First-principles data

The Cr–Zn complex (Crᵢ–Zn_{Si}) in elemental silicon (Si) (charge +1, spin 3/2, about C3v symmetry, nucleus: Si with 4 Si at 2.34 to 2.35 Å, 4.9 Å from the atom with the most spin, mean of 3 alike) was studied in r2SCAN on HSE06 geometries (remark: may be spin-contaminated), where its atomic spin population (Voronoi partitioning) equals 0.007 electrons.